Calculated properties

According to r²SCAN+rVV10, Cu3AlAs2 (P3m1) has a calculated density of 6.08 g/cm³, an E_compound − E_competing phases of 89 meV atom⁻¹, a crystal binding energy relative to isolated atoms of 3.82 eV/atom and a N(EF) of 0.17 per eV per atom.
According to GGA-PBEsol, Co2NbSn (I4/mmm) has a calculated density of 9.70 g/cm³ and a N(EF) of 0.71 per eV per atom. Experimentally, Co2NbSn (AlCu2Mn type, Fm-3m) has a density of 9.43 g/cm³ (X-ray density).
At the r2SCAN meta-GGA level, Li4FeNbSi2O9(O2) (Pm) shows a calculated density of 3.46 g/cm³ and a crystal binding energy relative to isolated atoms of 5.46 eV/atom.
At the r²SCAN+D4 level, Bi2Ge2Se5 (P-3m1) shows a calculated density of 6.61 g/cm³ and a N(EF) of 0.114 per eV per atom.
At the r²SCAN+U level, Fe21Al9O40 (C2) shows a calculated density of 4.71 g/cm³ and an E_compound − E_competing phases of 17 meV atom⁻¹.
According to r2SCAN meta-GGA, AlHfBO5 (P4/nmm) has a calculated density of 5.22 g/cm³, an E_compound − E_competing phases of 249 meV atom⁻¹ and a crystal binding energy relative to isolated atoms of 6.82 eV/atom.
At the r²SCAN+rVV10 level, NaCl-type YAs shows a calculated density of 5.56 g/cm³, a crystal binding energy relative to isolated atoms of 5.53 eV/atom and a N(EF) of 0.08 per eV per atom. Experiment gives it a density of 5.59 g/cm³ (cubic) and a cohesive energy of 1043 kJ/mol (heats of formation).
At the r2SCAN meta-GGA level, VCr2Cu (P4/mmm) shows a calculated density of 6.84 g/cm³, an E_compound − E_competing phases of 226 meV atom⁻¹, a crystal binding energy relative to isolated atoms of 3.66 eV/atom and a N(EF) of 0.99 per eV per atom.